DFT results

Task: estimate the DFT-r2SCAN result for Si at the Σ9 symmetric tilt grain boundary with [1-10] tilt axis and (114) habit plane in fcc Rh (one solute atom per 1.23 nm²) (remark: not checked against measurements; the host has moments that may be an artifact; the fracture surfaces are metastable).
Answer: E(solute at its most stable site on either fracture surface) − E(solute on a substitutional site in bulk Rh) -0.95 eV

Q: What does DFT-r2SCAN give for Zn at the coincidence interface of Rh(111) with Ti-terminated TiN(111) (one solute atom per 1.00 nm², matched at 16:13 surface cells, rotated by 13.9°, TiN strained by -0.4% and -0.4%) (remark: not checked against measurements; an idealized interface, with no sites tried inside the TiN; the conductor would break within itself first)?
A: The ΔE_seg (free surface) for a solute moving from a bulk Rh substitutional site onto the TiN fracture surface, negative if bound is 0.40 eV.